HSEsol predicts that rhombohedral Na2NbSbO6 in R3 has a calculated band gap of 4.18 eV.

HSE06 predicts that the (11-20) surface plane of rhombohedral ordered Ge0.25Si0.75 in R3m (7.8 Å film, hydrogen-capped) has a calculated band gap of 1.87 eV.

PBEsol predicts that the (11-20) surface of Si2CGe in R3m (6.7 Å film) has a calculated band gap of 0.00 eV.

LDA predicts that a two-dimensional structure of monoclinic ordered Hf0.5Zr0.5S2 in C2/m (2 layers) has a calculated band gap of 0.82 eV.

RPBE+D3 predicts that the (1 0 0) surface plane of orthorhombic PbCaO2 in Pmma (4.9 Å film) has a calculated band gap of 2.15 eV.

PBE0 predicts that the (11-20) surface of InGa2PAs2 in P3m1 (8.2 Å film) has a calculated band gap of 2.49 eV.

LDA gives a sheet of ScNbPTe2 in R3m (3 layers) a calculated band gap of 0.00 eV.

r2SCAN gives tetragonal MgNi2O4 in I4_1/a (remark: doubtful: the gap is so narrow that the bands may be crossed or inverted) a calculated band gap of 0.14 eV.

PBE0@PBE gives the (11-20) surface plane of rhombohedral ordered AlAs0.5Sb0.5 in R3m (10.6 Å film) a calculated band gap of 1.73 eV.

HSE06 predicts that a two-dimensional structure of tetragonal SbOBr in P4/nmm (2 layers) has a calculated band gap of 2.40 eV.

PBEsol gives orthorhombic ordered SnS0.5Se0.5 in Amm2 a calculated band gap of 0.34 eV.

When bulk MoIr (Pmma) is measured, the band gap is 0 eV (a metal, no gap). r2SCAN+rVV10 gives the (10-10) surface plane of rhombohedral MoIr in R-3m (4.7 Å film) a calculated band gap of 0.00 eV.